Computed values

Compound, Space group, Method, Result
In2Ga2Te3Se, Fmm2, PBEsol, avg. distance from Te to its 2 NNs 2.654 Å
TeSe11, C2, r2SCAN+D3(BJ), avg. distance from Te to its 2 NNs 2.565 Å; avg. distance from Se to its 2 NNs 2.408 Å
ZnCdBe2Te3Se, "Cm, no. 8", PBEsol, avg. distance from Te to its 2 NNs 2.481 Å; avg. distance from Se to its 2 NNs 2.224 Å
Bi2Sb2S3Te2Se, "Cm, no. 8", PBE+D3(BJ), avg. distance from Te to its 2 NNs 2.888 Å; avg. distance from Se to its 2 NNs 2.846 Å
Ge2BiSbTeSe4, "Cm, no. 8", PBE, avg. distance from Te to its 2 NNs 2.893 Å; avg. distance from Se to its 2 NNs 2.752 Å